## LaF3 [P63/mmc]
HSE06 results
theoretical E_gap: 9.46 eV
observed: LaF3 (P-3c1): band gap 9.7 eV

## triclinic C13H12Cl2FeN3O3 [P-1]
r2SCAN+rVV10 results
distance between the nearest hydrogen and oxygen atoms: 0.98 Å
distance between the nearest hydrogen and carbon atoms: 1.08 Å
distance between the nearest carbon and oxygen atoms: 1.23 Å
distance between the nearest nitrogen and carbon atoms: 1.33 Å
distance between the nearest nitrogen and iron atoms: 2.09 Å
distance between the nearest iron and chlorine atoms: 2.26 Å

## Sr2CeCrO6 [P21/c]
HSE06 results
theoretical direct band gap: 2.53 eV

## Y2AgGa [Fm-3m]
r2SCAN results
average QTAIM atomic volume of Y: 17.1 Å³
average QTAIM atomic volume of Ag: 28.9 Å³
average QTAIM atomic volume of Ga: 30.7 Å³